| formula | symmetry | case | functional | remark | highest Γ-point phonon frequency [cm^-1] |
|---|---|---|---|---|---|
| rhombohedral LaLuO3 | No. 167 | - | DFT (LDA) | without LO-TO splitting | 679 |
| cubic PbGe | No. 216 | - | rSCAN | without LO-TO splitting | 184 |
| PdNiAg2Sn4 | P-3m1 | - | SevenNet-l3i5 (machine-learned potential) | without LO-TO splitting | 188 |
| L12 PdAu3 | - | - | DFT-PBEsol | without LO-TO splitting | 175 |
| rhombohedral GaBN2 | No. 160 | under 20 GPa pressure | DFT-r2SCAN | without LO-TO splitting | 1143 |
| rhombohedral Al7PAs6 | No. 160 | - | SevenNet-0 (machine-learned potential) | without LO-TO splitting | 399 |
| cubic IrSn2 | No. 225 | - | DFT-PBEsol | without LO-TO splitting | 152 |
| tetragonal CoIr2Si6 | No. 139 | - | PET-OMat-S (machine-learned potential) | without LO-TO splitting | 362 |